Compound  Symmetry  Method  Atomic volume [Å^3/atom]
AsBiPb2Sb2Zn2  P1, no. 1  r²SCAN  32.0
Al3In3NP5  P3m1, no. 156  PET-MAD-S 1.6 (machine-learned potential)  21.2